Relaxed structures from a DFT study of N at the coincidence interface of Cu(111) with Al-terminated wurtzite AlN(0001)

They can include metastable forms and reference structures, such as a clean host or a free molecule. Learned potentials proposed many of the starting structures, and made any amorphous part.

A periodic cell (Al36Cu91N37), relaxed in r2SCAN with the first 31 atoms held:
164
Lattice="8.849 2.1896 0 -6.3207 6.5687 0 0 0 24.834" pbc="T T T"
Al -0.415 1.695 21.163
Al 2.532 2.424 21.188
Al 5.483 3.158 21.188
Al -2.521 3.887 21.188
Al 0.422 4.62 21.188
Al 3.372 5.347 21.188
Al -4.635 6.074 21.163
Al -1.684 6.802 21.188
Al 1.267 7.54 21.163
N 2.532 8.752 21.696
N -2.098 2.185 21.773
N 0.848 2.913 21.769
N 1.684 5.836 21.773
N 4.638 6.561 21.769
N -3.369 7.286 21.773
N -0.419 8.024 21.769
N 3.796 3.643 21.854
N -1.261 5.103 21.875
Cu 6.308 2.039 23.657
Cu -1.423 2.164 23.677
Cu 3.806 2.225 23.672
Cu 1.15 2.269 23.657
Cu 2.563 4.343 23.672
Cu 5.019 4.361 23.672
Cu 1.365 6.432 23.677
Cu 3.929 6.621 23.657
Cu -3.725 6.712 23.677
Cu 2.532 8.752 23.653
Cu -0.07 4.348 23.751
Cu -2.51 4.449 23.751
Cu -1.202 6.512 23.751
Cu -0.019 1.493 0.853
Cu 2.503 1.528 0.875
Cu 5.043 1.483 0.896
Cu 6.308 3.636 0.879
Cu -1.272 3.662 0.934
Cu 1.272 3.704 0.894
Cu 3.796 3.681 0.9
Cu -5.043 5.89 0.851
Cu -2.539 5.891 0.93
Cu 0.031 5.875 0.931
Cu 2.579 5.882 0.879
Cu 5.075 5.858 0.895
Cu 1.279 8.044 0.854
Cu 1.265 0.794 2.935
Cu 7.591 2.984 2.939
Cu 2.531 7.367 2.944
Cu -2.528 2.975 2.96
Cu 0.01 2.986 2.959
Cu 2.533 2.986 2.956
Cu 5.058 2.982 2.955
Cu -3.797 5.17 2.957
Cu -1.261 5.176 2.971
Cu 1.278 5.177 2.965
Cu 3.8 5.174 2.956
Cu -2.531 7.367 2.965
Cu 0.004 7.369 2.958
Cu 0 0.1 4.997
Cu -1.262 2.295 5.004
Cu 1.271 2.285 5.002
Cu 3.802 2.288 5.011
Cu 6.326 2.291 5.003
Cu -2.531 4.479 5.011
Cu 0.002 4.482 5.025
Cu 2.532 4.476 5.011
Cu 5.057 4.478 5.012
Cu -3.793 6.664 5.007
Cu -1.257 6.666 5.028
Cu 1.261 6.662 5.02
Cu 3.783 6.663 5.011
Cu -0.005 1.6 7.048
Cu 2.543 1.593 7.055
Cu 5.071 1.592 7.078
Cu -1.276 3.795 7.078
Cu 1.263 3.778 7.062
Cu 3.795 3.782 7.061
Cu 6.324 3.784 7.058
Cu -5.061 5.964 7.057
Cu -2.527 5.973 7.078
Cu -0.001 5.967 7.116
Cu 2.519 5.958 7.086
Cu 5.052 5.975 7.065
Cu 1.265 8.157 7.059
Cu 1.268 0.9 9.058
Cu -2.549 3.085 9.121
Cu -0.02 3.103 9.106
Cu 2.537 3.098 9.106
Cu 5.061 3.098 9.108
Cu 7.578 3.082 9.103
Cu -3.79 5.268 9.125
Cu 3.799 5.264 9.123
Cu 2.522 7.447 9.12
Cu -2.513 7.473 9.134
Cu -1.278 5.279 9.182
Cu 1.261 5.255 9.168
Cu 0.002 7.462 9.152
Cu -0.012 0.18 11.097
Cu 1.247 2.465 11.084
Cu -3.766 6.75 11.125
Cu -1.31 2.406 11.164
Cu 3.836 2.425 11.187
Cu 6.325 2.394 11.206
Cu 3.795 6.723 11.185
Cu 1.261 6.765 11.223
Cu -2.544 4.57 11.275
Cu -0.014 4.597 11.273
Cu 2.54 4.584 11.255
Cu 5.058 4.577 11.279
Cu -1.257 6.772 11.281
N 1.255 1.017 12.355
Al 0.865 2.752 13.605
Al 3.796 3.585 13.606
Al 6.736 4.319 13.618
Al -1.271 5.048 13.584
Al 1.704 5.766 13.581
Al 4.643 6.495 13.636
Al -3.49 7.248 13.642
Al -0.417 7.974 13.578
Al -6.224 6.58 13.672
N 5.48 3.102 14.249
N 0.43 4.53 14.19
N -1.718 6.765 14.193
N 1.294 7.501 14.195
N -0.466 1.664 14.323
N 2.557 2.397 14.307
N -2.522 3.832 14.257
N 3.376 5.281 14.258
N -4.616 5.952 14.366
Al 0.426 4.568 16.117
Al -1.691 6.772 16.121
Al 1.273 7.501 16.126
Al -0.431 1.668 16.195
Al 2.539 2.394 16.181
Al 5.481 3.121 16.154
Al -2.529 3.847 16.161
Al 3.376 5.302 16.161
Al -4.627 6.017 16.22
N -1.257 5.072 16.744
N 1.682 5.793 16.746
N -0.419 7.981 16.745
N 0.848 2.885 16.78
N 3.802 3.609 16.786
N 6.731 4.341 16.791
N 4.642 6.502 16.805
N -3.359 7.257 16.784
N 2.524 8.714 16.78
Al 0.848 2.9 18.675
Al 3.798 3.624 18.671
Al 6.74 4.357 18.679
Al -1.258 5.085 18.651
Al 1.683 5.81 18.657
Al 4.64 6.531 18.688
Al -3.36 7.272 18.677
Al -0.42 8 18.656
Al 2.526 8.73 18.675
N -0.419 1.685 19.265
N 2.537 2.411 19.291
N 5.477 3.137 19.29
N -2.516 3.877 19.294
N 0.417 4.602 19.286
N 3.366 5.319 19.292
N -4.628 6.055 19.264
N -1.675 6.781 19.287
N 1.26 7.511 19.262

A periodic cell (Al36Cu91N37), relaxed in r2SCAN with the first 31 atoms held:
164
Lattice="8.849 2.1896 0 -6.3207 6.5687 0 0 0 24.834" pbc="T T T"
Al -0.415 1.695 21.163
Al 2.532 2.424 21.188
Al 5.483 3.158 21.188
Al -2.521 3.887 21.188
Al 0.422 4.62 21.188
Al 3.372 5.347 21.188
Al -4.635 6.074 21.163
Al -1.684 6.802 21.188
Al 1.267 7.54 21.163
N 2.532 8.752 21.696
N -2.098 2.185 21.773
N 0.848 2.913 21.769
N 1.684 5.836 21.773
N 4.638 6.561 21.769
N -3.369 7.286 21.773
N -0.419 8.024 21.769
N 3.796 3.643 21.854
N -1.261 5.103 21.875
Cu 6.308 2.039 23.657
Cu -1.423 2.164 23.677
Cu 3.806 2.225 23.672
Cu 1.15 2.269 23.657
Cu 2.563 4.343 23.672
Cu 5.019 4.361 23.672
Cu 1.365 6.432 23.677
Cu 3.929 6.621 23.657
Cu -3.725 6.712 23.677
Cu 2.532 8.752 23.653
Cu -0.07 4.348 23.751
Cu -2.51 4.449 23.751
Cu -1.202 6.512 23.751
Cu -0.084 1.488 0.849
Cu -5.105 5.885 0.849
Cu 2.436 1.521 0.875
Cu 4.98 1.476 0.893
Cu 6.244 3.634 0.876
Cu -1.334 3.658 0.933
Cu 1.212 3.697 0.899
Cu 3.734 3.675 0.903
Cu -2.604 5.887 0.926
Cu -0.031 5.868 0.935
Cu 2.517 5.873 0.883
Cu 5.013 5.854 0.893
Cu 1.216 8.038 0.854
Cu 1.135 0.786 2.938
Cu 7.462 2.972 2.94
Cu -3.921 5.163 2.947
Cu 2.408 7.358 2.936
Cu -2.652 2.966 2.958
Cu -0.113 2.971 2.957
Cu 2.41 2.973 2.966
Cu 4.935 2.97 2.958
Cu -1.384 5.168 2.969
Cu 1.158 5.164 2.969
Cu 3.675 5.163 2.957
Cu -2.658 7.361 2.962
Cu -0.123 7.358 2.958
Cu -1.446 2.275 4.999
Cu 1.087 2.268 5.012
Cu 3.619 2.27 5.029
Cu 6.137 2.268 5.015
Cu 8.657 2.271 5
Cu -2.716 4.468 5.002
Cu -0.177 4.462 5.013
Cu 2.355 4.458 5.02
Cu 4.871 4.462 5.007
Cu -3.98 6.655 5.002
Cu -1.447 6.656 5.026
Cu 1.081 6.652 5.006
Cu 3.603 6.656 5.001
Cu -1.517 3.773 7.05
Cu 6.077 3.762 7.048
Cu 4.807 5.956 7.049
Cu -0.247 1.57 7.053
Cu 2.293 1.574 7.08
Cu 4.82 1.568 7.112
Cu 1.033 3.761 7.068
Cu 3.559 3.76 7.089
Cu -0.242 5.946 7.076
Cu -5.305 5.96 7.057
Cu -2.781 5.963 7.071
Cu 2.284 5.951 7.062
Cu 1.014 8.126 7.075
Cu 0.965 0.879 9.116
Cu 7.273 3.037 9.09
Cu -2.852 3.061 9.09
Cu -0.307 3.073 9.066
Cu 4.76 3.062 9.144
Cu -4.113 5.253 9.109
Cu -1.59 5.265 9.119
Cu 0.974 5.259 9.132
Cu 3.49 5.261 9.111
Cu 2.234 7.428 9.121
Cu 3.493 0.873 9.169
Cu 2.231 3.068 9.152
Cu -0.302 7.411 9.173
Cu -1.676 2.298 11.061
Cu 0.881 2.36 11.146
Cu -0.365 4.648 11.126
Cu 5.957 2.339 11.198
Cu 8.499 2.322 11.153
Cu -2.944 4.575 11.182
Cu 2.21 4.58 11.22
Cu 4.685 4.55 11.211
Cu -4.168 6.746 11.223
Cu 3.425 2.363 11.254
Cu 3.434 6.743 11.26
Cu -1.642 6.768 11.317
Cu 0.924 6.754 11.281
N -0.548 3.169 12.341
Al -1.898 2.181 13.62
Al 3.886 3.605 13.568
Al -4.104 4.318 13.6
Al -1.119 4.963 13.593
Al 1.791 5.771 13.626
Al -3.272 7.245 13.587
Al -0.307 7.956 13.588
Al 0.823 2.87 13.71
Al -6.211 6.485 13.658
N 2.594 2.389 14.206
N 5.601 3.127 14.183
N -1.58 6.724 14.199
N -2.443 3.841 14.276
N 0.551 4.598 14.341
N 3.479 5.3 14.253
N -4.521 6.017 14.257
N 1.361 7.468 14.267
N -0.315 1.559 14.38
Al 2.594 2.393 16.132
Al 5.556 3.126 16.113
Al -1.613 6.761 16.123
Al -0.351 1.634 16.23
Al -2.461 3.851 16.164
Al 0.5 4.589 16.202
Al 3.444 5.311 16.157
Al -4.562 6.035 16.166
Al 1.336 7.491 16.172
N 3.865 3.602 16.745
N -0.363 7.99 16.747
N -2.052 2.148 16.782
N 0.918 2.876 16.789
N -4.145 4.334 16.781
N -1.201 5.072 16.779
N 1.766 5.798 16.799
N -6.246 6.5 16.803
N -3.296 7.262 16.751
Al -2.076 2.166 18.675
Al 0.889 2.894 18.682
Al 3.833 3.621 18.65
Al -4.174 4.35 18.675
Al -1.228 5.087 18.669
Al 1.727 5.812 18.684
Al -6.28 6.533 18.687
Al -3.327 7.274 18.66
Al -0.39 8.005 18.658
N -0.387 1.682 19.263
N 2.576 2.41 19.287
N 5.506 3.14 19.286
N -2.489 3.874 19.293
N 0.451 4.599 19.291
N 3.41 5.316 19.29
N -4.588 6.057 19.268
N -1.648 6.786 19.287
N 1.288 7.514 19.269

A periodic cell (Al36Cu91N37), relaxed in r2SCAN with the first 31 atoms held:
164
Lattice="8.849 2.1896 0 -6.3207 6.5687 0 0 0 24.834" pbc="T T T"
Al -0.415 1.695 21.163
Al 2.532 2.424 21.188
Al 5.483 3.158 21.188
Al -2.521 3.887 21.188
Al 0.422 4.62 21.188
Al 3.372 5.347 21.188
Al -4.635 6.074 21.163
Al -1.684 6.802 21.188
Al 1.267 7.54 21.163
N 2.532 8.752 21.696
N -2.098 2.185 21.773
N 0.848 2.913 21.769
N 1.684 5.836 21.773
N 4.638 6.561 21.769
N -3.369 7.286 21.773
N -0.419 8.024 21.769
N 3.796 3.643 21.854
N -1.261 5.103 21.875
Cu 6.308 2.039 23.657
Cu -1.423 2.164 23.677
Cu 3.806 2.225 23.672
Cu 1.15 2.269 23.657
Cu 2.563 4.343 23.672
Cu 5.019 4.361 23.672
Cu 1.365 6.432 23.677
Cu 3.929 6.621 23.657
Cu -3.725 6.712 23.677
Cu 2.532 8.752 23.653
Cu -0.07 4.348 23.751
Cu -2.51 4.449 23.751
Cu -1.202 6.512 23.751
Cu -0.016 1.445 0.848
Cu -5.039 5.845 0.849
Cu 1.282 7.994 0.849
Cu 5.045 1.437 0.895
Cu 2.504 1.481 0.878
Cu -1.268 3.613 0.929
Cu 3.8 3.635 0.9
Cu 6.313 3.589 0.874
Cu 1.274 3.656 0.892
Cu -2.536 5.846 0.929
Cu 0.032 5.826 0.926
Cu 2.583 5.832 0.873
Cu 5.081 5.813 0.891
Cu 1.269 0.702 2.936
Cu 0.016 2.887 2.948
Cu 7.596 2.887 2.933
Cu 2.54 7.274 2.928
Cu -2.523 2.881 2.954
Cu 2.537 2.894 2.954
Cu 5.064 2.892 2.953
Cu -3.788 5.08 2.951
Cu -1.254 5.083 2.964
Cu 1.285 5.085 2.955
Cu 3.805 5.083 2.95
Cu -2.526 7.279 2.962
Cu 0.009 7.276 2.951
Cu 1.277 2.146 5
Cu -1.257 2.152 4.992
Cu 3.807 2.154 5.011
Cu 6.329 2.151 4.999
Cu -2.52 4.345 5.005
Cu 0.012 4.338 5.003
Cu 2.542 4.34 5.002
Cu 5.061 4.346 5.008
Cu -3.783 6.533 5.003
Cu -1.253 6.534 5.016
Cu 1.275 6.532 4.998
Cu 3.797 6.533 5
Cu 2.537 8.715 4.989
Cu 0.005 1.409 7.034
Cu 6.324 3.606 7.044
Cu 2.544 1.416 7.065
Cu 5.068 1.413 7.074
Cu -1.258 3.606 7.058
Cu 1.281 3.599 7.053
Cu 3.802 3.605 7.067
Cu -5.04 5.792 7.052
Cu -2.517 5.796 7.073
Cu 0.012 5.781 7.059
Cu 2.537 5.787 7.053
Cu 5.065 5.801 7.059
Cu 1.272 7.976 7.051
Cu 1.272 0.67 9.079
Cu -2.531 2.863 9.104
Cu 0.024 2.856 9.077
Cu 2.547 2.872 9.129
Cu 5.061 2.865 9.116
Cu 7.584 2.855 9.08
Cu -3.774 5.049 9.139
Cu 1.291 5.05 9.119
Cu -1.255 5.055 9.139
Cu 3.803 5.06 9.102
Cu -2.52 7.247 9.137
Cu 0.009 7.222 9.101
Cu 2.544 7.235 9.088
Cu -1.267 2.042 11.087
Cu 1.316 2.068 11.149
Cu 6.33 2.112 11.141
Cu 0.125 4.329 11.145
Cu 2.536 8.681 11.12
Cu -2.567 4.336 11.248
Cu 5.009 4.303 11.179
Cu -3.796 6.494 11.196
Cu 1.281 6.52 11.183
Cu 3.791 6.512 11.198
Cu -1.254 6.57 11.214
Cu 3.796 2.128 11.267
Cu 2.557 4.326 11.253
N -1.1 3.483 12.36
Al -0.003 0.009 13.642
Al 2.947 0.741 13.579
Al 0.758 2.958 13.611
Al 3.794 3.665 13.563
Al 1.683 5.825 13.623
Al -0.414 8.013 13.566
Al -2.038 2.299 13.669
Al -4.22 4.392 13.653
Al -1.275 4.969 13.674
N 2.507 2.45 14.207
N 5.51 3.187 14.18
N -1.677 6.766 14.186
N 1.264 7.537 14.245
N -0.406 1.682 14.317
N 0.44 4.645 14.324
N 3.365 5.355 14.256
N -4.636 6.098 14.257
N -2.615 3.908 14.407
Al 2.525 2.436 16.127
Al 5.486 3.169 16.116
Al -1.682 6.799 16.121
Al -0.415 1.698 16.196
Al -2.554 3.895 16.246
Al 0.429 4.625 16.195
Al 3.368 5.354 16.162
Al -4.636 6.083 16.167
Al 1.265 7.537 16.157
N 2.96 0.734 16.748
N 5.89 1.461 16.74
N 3.799 3.644 16.746
N 0.855 2.918 16.787
N 6.738 4.368 16.792
N -1.263 5.115 16.792
N 1.69 5.842 16.789
N 4.607 6.574 16.813
N 2.528 8.749 16.779
Al 5.894 1.459 18.654
Al 0.852 2.917 18.68
Al 3.796 3.643 18.652
Al 6.741 4.372 18.683
Al -1.262 5.112 18.678
Al 1.686 5.836 18.679
Al 4.625 6.566 18.694
Al -3.363 7.298 18.658
Al 2.529 8.752 18.674
N -0.419 1.704 19.267
N 2.542 2.431 19.285
N 5.471 3.159 19.287
N -2.525 3.894 19.29
N 0.418 4.619 19.293
N 3.369 5.334 19.294
N -4.627 6.085 19.268
N -1.682 6.809 19.288
N 1.256 7.538 19.263

A periodic cell (Al36Cu91N37), relaxed in r2SCAN with the first 31 atoms held:
164
Lattice="8.849 2.1896 0 -6.3207 6.5687 0 0 0 24.834" pbc="T T T"
Al -0.415 1.695 21.163
Al 2.532 2.424 21.188
Al 5.483 3.158 21.188
Al -2.521 3.887 21.188
Al 0.422 4.62 21.188
Al 3.372 5.347 21.188
Al -4.635 6.074 21.163
Al -1.684 6.802 21.188
Al 1.267 7.54 21.163
N 2.532 8.752 21.696
N -2.098 2.185 21.773
N 0.848 2.913 21.769
N 1.684 5.836 21.773
N 4.638 6.561 21.769
N -3.369 7.286 21.773
N -0.419 8.024 21.769
N 3.796 3.643 21.854
N -1.261 5.103 21.875
Cu 6.308 2.039 23.657
Cu -1.423 2.164 23.677
Cu 3.806 2.225 23.672
Cu 1.15 2.269 23.657
Cu 2.563 4.343 23.672
Cu 5.019 4.361 23.672
Cu 1.365 6.432 23.677
Cu 3.929 6.621 23.657
Cu -3.725 6.712 23.677
Cu 2.532 8.752 23.653
Cu -0.07 4.348 23.751
Cu -2.51 4.449 23.751
Cu -1.202 6.512 23.751
Cu -5.016 5.853 0.847
Cu 1.306 8.004 0.85
Cu 5.07 1.448 0.896
Cu 0.009 1.454 0.853
Cu 2.53 1.491 0.875
Cu -1.246 3.62 0.93
Cu 3.823 3.643 0.896
Cu 6.335 3.598 0.876
Cu 1.295 3.665 0.889
Cu 0.056 5.836 0.929
Cu 2.605 5.842 0.873
Cu 5.103 5.821 0.892
Cu -2.511 5.853 0.932
Cu 1.317 0.717 2.931
Cu 2.582 2.912 2.947
Cu 7.641 2.908 2.934
Cu 3.849 5.099 2.948
Cu 2.585 7.291 2.935
Cu -2.477 2.901 2.958
Cu 0.059 2.909 2.953
Cu 5.109 2.91 2.952
Cu -3.743 5.094 2.956
Cu -1.208 5.1 2.969
Cu 1.328 5.102 2.957
Cu -2.479 7.294 2.961
Cu 0.055 7.297 2.954
Cu -1.188 2.185 5.003
Cu 1.343 2.173 4.99
Cu 3.873 2.18 4.998
Cu 6.397 2.187 5.004
Cu -2.451 4.371 5.016
Cu 0.077 4.368 5.021
Cu 2.606 4.364 5
Cu 5.133 4.373 5.006
Cu 3.864 6.548 5.002
Cu -6.246 6.558 4.984
Cu -3.713 6.553 5
Cu -1.183 6.559 5.02
Cu 1.336 6.554 5.001
Cu 2.64 1.447 7.039
Cu 0.095 1.451 7.039
Cu 3.899 3.639 7.045
Cu -4.96 5.816 7.032
Cu 1.358 8.014 7.039
Cu 5.158 1.454 7.069
Cu -1.172 3.644 7.092
Cu 1.363 3.625 7.051
Cu 6.419 3.652 7.064
Cu -2.425 5.831 7.082
Cu 0.098 5.82 7.09
Cu 2.621 5.809 7.057
Cu 5.164 5.829 7.071
Cu 1.403 0.707 9.036
Cu 0.116 2.913 9.119
Cu 2.691 2.923 9.08
Cu 5.182 2.923 9.112
Cu 7.694 2.911 9.081
Cu -3.673 5.09 9.11
Cu 1.383 5.061 9.121
Cu 3.93 5.089 9.096
Cu -2.401 7.303 9.139
Cu 0.11 7.281 9.117
Cu 2.638 7.257 9.072
Cu -2.397 2.903 9.19
Cu -1.157 5.103 9.177
Cu 1.547 2.219 11.031
Cu -6.174 6.471 11.018
Cu 6.434 2.158 11.142
Cu 1.388 6.545 11.146
Cu 3.93 6.535 11.143
Cu 0.125 4.433 11.235
Cu 2.689 4.392 11.209
Cu -3.624 6.518 11.164
Cu -1.128 2.173 11.285
Cu 3.973 2.185 11.278
Cu -2.409 4.352 11.302
Cu 5.2 4.363 11.266
Cu -1.148 6.571 11.305
N 0.435 1.331 12.246
Al 5.874 1.455 13.576
Al 3.738 3.628 13.573
Al -1.284 5.085 13.585
Al 1.667 5.804 13.558
Al 4.6 6.585 13.595
Al -3.364 7.288 13.612
Al -0.008 0.125 13.709
Al 0.743 2.742 13.655
Al 6.675 4.384 13.689
N 2.486 2.406 14.25
N 0.407 4.546 14.181
N 3.346 5.342 14.23
N 1.266 7.549 14.186
N 5.416 3.144 14.256
N -2.577 3.911 14.263
N -4.652 6.092 14.262
N -1.679 6.79 14.252
N -0.575 1.723 14.483
Al 0.404 4.59 16.119
Al 3.348 5.341 16.137
Al 1.25 7.537 16.126
Al 2.504 2.419 16.155
Al 5.446 3.155 16.164
Al -2.559 3.889 16.169
Al -4.651 6.077 16.167
Al -1.692 6.8 16.153
Al -0.48 1.704 16.299
N 1.655 5.824 16.735
N 0.834 2.917 16.8
N 3.761 3.64 16.766
N 6.669 4.386 16.831
N -1.273 5.093 16.758
N 4.605 6.56 16.771
N -3.376 7.289 16.77
N -0.433 8.022 16.761
N 2.51 8.734 16.79
Al 1.67 5.828 18.65
Al 0.842 2.92 18.688
Al 3.778 3.642 18.661
Al 6.71 4.38 18.705
Al -1.269 5.1 18.66
Al 4.621 6.559 18.67
Al -3.373 7.29 18.671
Al -0.43 8.021 18.666
Al 2.52 8.739 18.682
N -0.435 1.7 19.259
N 2.529 2.425 19.292
N 5.454 3.152 19.296
N -2.537 3.902 19.297
N 0.408 4.62 19.291
N 3.356 5.339 19.281
N -4.636 6.074 19.266
N -1.687 6.798 19.284
N 1.25 7.525 19.264

A periodic cell (Al36Cu91N37), relaxed in r2SCAN with the first 31 atoms held:
164
Lattice="8.849 2.1896 0 -6.3207 6.5687 0 0 0 24.834" pbc="T T T"
Al -0.415 1.695 21.163
Al 2.532 2.424 21.188
Al 5.483 3.158 21.188
Al -2.521 3.887 21.188
Al 0.422 4.62 21.188
Al 3.372 5.347 21.188
Al -4.635 6.074 21.163
Al -1.684 6.802 21.188
Al 1.267 7.54 21.163
N 2.532 8.752 21.696
N -2.098 2.185 21.773
N 0.848 2.913 21.769
N 1.684 5.836 21.773
N 4.638 6.561 21.769
N -3.369 7.286 21.773
N -0.419 8.024 21.769
N 3.796 3.643 21.854
N -1.261 5.103 21.875
Cu 6.308 2.039 23.657
Cu -1.423 2.164 23.677
Cu 3.806 2.225 23.672
Cu 1.15 2.269 23.657
Cu 2.563 4.343 23.672
Cu 5.019 4.361 23.672
Cu 1.365 6.432 23.677
Cu 3.929 6.621 23.657
Cu -3.725 6.712 23.677
Cu 2.532 8.752 23.653
Cu -0.07 4.348 23.751
Cu -2.51 4.449 23.751
Cu -1.202 6.512 23.751
Cu -5.069 5.936 0.85
Cu -0.049 1.54 0.851
Cu 5.017 1.526 0.895
Cu 2.471 1.572 0.869
Cu -1.299 3.706 0.933
Cu 3.77 3.725 0.902
Cu 6.28 3.684 0.884
Cu 1.246 3.75 0.897
Cu -2.567 5.937 0.922
Cu 0.006 5.922 0.931
Cu 2.555 5.929 0.88
Cu 5.048 5.903 0.897
Cu 1.254 8.091 0.854
Cu 1.206 0.886 2.939
Cu 7.536 3.073 2.943
Cu -3.849 5.264 2.949
Cu 2.48 7.458 2.938
Cu -2.581 3.067 2.962
Cu -0.043 3.075 2.958
Cu 2.481 3.074 2.955
Cu 5.007 3.068 2.963
Cu -1.314 5.267 2.959
Cu 1.23 5.27 2.962
Cu 3.749 5.262 2.956
Cu -2.591 7.459 2.958
Cu -0.049 7.46 2.957
Cu -0.083 0.224 5.008
Cu -1.34 2.419 5.002
Cu 1.191 2.417 5.003
Cu 3.719 2.415 5.019
Cu 6.25 2.417 5.021
Cu -2.608 4.613 5.003
Cu -0.076 4.615 5.005
Cu 2.458 4.604 5.007
Cu 4.983 4.607 5.01
Cu -3.881 6.796 5.012
Cu -1.347 6.802 5.009
Cu 1.186 6.799 5.013
Cu 3.711 6.799 4.998
Cu -0.104 1.761 7.047
Cu 1.156 3.959 7.048
Cu 4.952 6.151 7.049
Cu 2.426 1.763 7.069
Cu 4.957 1.765 7.09
Cu -1.369 3.958 7.05
Cu 3.704 3.955 7.063
Cu 6.221 3.954 7.069
Cu -5.172 6.132 7.08
Cu 2.425 6.135 7.055
Cu -2.639 6.152 7.069
Cu -0.119 6.155 7.069
Cu 1.158 8.322 7.098
Cu 1.134 1.092 9.102
Cu 3.669 1.112 9.147
Cu -2.657 3.308 9.088
Cu -0.135 3.297 9.092
Cu 2.408 3.317 9.075
Cu 7.451 3.289 9.11
Cu -3.915 5.481 9.129
Cu -1.414 5.491 9.127
Cu 1.107 5.507 9.089
Cu 3.678 5.504 9.102
Cu 4.93 3.31 9.15
Cu 2.389 7.643 9.155
Cu -0.142 7.679 9.185
Cu -0.157 0.452 11.147
Cu 1.094 2.606 11.082
Cu 2.352 5 11.098
Cu -1.414 2.641 11.15
Cu 3.633 2.62 11.185
Cu -0.196 4.868 11.177
Cu 4.953 4.885 11.193
Cu -3.943 6.987 11.188
Cu 6.163 2.67 11.254
Cu -2.675 4.832 11.274
Cu -1.435 7.023 11.316
Cu 1.082 7.088 11.308
Cu 3.654 7.062 11.253
N 2.27 3.557 12.301
Al 6.779 4.27 13.566
Al -1.207 4.993 13.598
Al 1.749 5.689 13.589
Al 4.683 6.436 13.6
Al -0.373 7.918 13.589
Al 2.598 8.639 13.597
Al 1.016 2.846 13.675
Al 3.702 3.507 13.675
Al -3.304 7.157 13.679
N -0.349 1.619 14.191
N 5.484 3.064 14.2
N -2.477 3.783 14.241
N 1.318 7.426 14.224
N 0.463 4.523 14.272
N 3.424 5.248 14.283
N -4.584 5.945 14.267
N -1.613 6.689 14.264
N 2.596 2.213 14.43
Al -0.38 1.631 16.125
Al 5.503 3.086 16.128
Al -2.494 3.813 16.147
Al 1.3 7.46 16.141
Al 0.456 4.546 16.164
Al 3.407 5.273 16.17
Al -4.596 5.992 16.174
Al -1.645 6.728 16.169
Al 2.57 2.32 16.258
N 6.776 4.297 16.744
N 2.56 8.687 16.749
N 0.869 2.845 16.788
N 3.833 3.574 16.789
N -1.23 5.027 16.776
N 1.718 5.765 16.775
N 4.674 6.482 16.782
N -3.324 7.184 16.823
N -0.388 7.96 16.757
Al 0.858 2.877 18.681
Al 3.818 3.606 18.676
Al 6.762 4.335 18.654
Al -1.244 5.061 18.667
Al 1.703 5.794 18.672
Al 4.657 6.518 18.676
Al -3.344 7.237 18.7
Al -0.402 7.988 18.664
Al 2.546 8.716 18.658
N -0.408 1.664 19.262
N 2.553 2.39 19.287
N 5.497 3.125 19.287
N -2.505 3.851 19.288
N 0.435 4.583 19.292
N 3.387 5.304 19.292
N -4.621 6.032 19.27
N -1.654 6.763 19.297
N 1.279 7.5 19.26
